Simulation summary

Ti₂NbN₃ [P3̄m1], under uniaxial strain of +1.5% in the [0001] direction by LDA (VWN) -> density of states within about 0.2 eV of the Fermi level 0.452 states/eV per atom
α-Ti [P63/mmc], +2.25% uniaxial strain along [0001] by DFT-LDA -> density of states within about 0.2 eV of the Fermi level 1.074 states/eV per atom, mean Fermi velocity 2.739 10⁵ m/s, energy relative to the unstrained cell 3.521 meV/atom, uniaxial stress, positive in tension 2.924 GPa
Fe6GeSi [P4/mmm], -1% biaxial strain in the (001) plane by DFT (PBEsol) -> density of states within about 0.2 eV of the Fermi level 0.825 states/eV per atom, spin polarisation near the Fermi level -58.83 %, largest spin moment on one atom 2.098 μB, energy relative to the unstrained cell 1.121 meV/atom, mean in-plane stress, positive in tension -1.678 GPa
hcp cadmium by DFT-LDA -> density of states within about 0.2 eV of the Fermi level 0.198 states/eV per atom, mean Fermi velocity 14.39 10⁵ m/s
ZrSnSe₂S₂, 2D sheet by DFT (PBEsol) -> density of states within about 0.2 eV of the Fermi level 0.178 states/eV per atom
Nb₇Mo [Pm3̄] by DFT (PBEsol) -> density of states within about 0.2 eV of the Fermi level 1.353 states/eV per atom
In₃P₂As [P3̄m1] by DFT (PBEsol) -> density of states within about 0.2 eV of the Fermi level 0.471 states/eV per atom
Nb₃Mo₂CN₄ [Amm2], +1.5% isotropic strain within the (001) plane by RPBE -> density of states within about 0.2 eV of the Fermi level 0.228 states/eV per atom, energy relative to the unstrained cell 10.44 meV/atom, mean in-plane stress, positive in tension 10.21 GPa
NbSiC₂ [P3m1] by AM05 -> density of states within about 0.2 eV of the Fermi level 0.595 states/eV per atom, mean Fermi velocity 2.999 10⁵ m/s
Ag₃CuCo₂Sn₂ [Amm2], under uniaxial strain of -1.5% in the [100] direction by DFT (PBEsol) -> density of states within about 0.2 eV of the Fermi level 0.799 states/eV per atom, spin polarisation near the Fermi level -49.18 %, largest spin moment on one atom 1.178 μB, energy relative to the unstrained cell 1.689 meV/atom, uniaxial stress, positive in tension -1.975 GPa
SnCd₃Se₂Te₂ [C2/m] by DFT (PBE) -> density of states within about 0.2 eV of the Fermi level 0.124 states/eV per atom
PbZnSe₂ [R3̄m], P = 1 GPa by r2SCAN meta-GGA -> density of states within about 0.2 eV of the Fermi level 0.025 states/eV per atom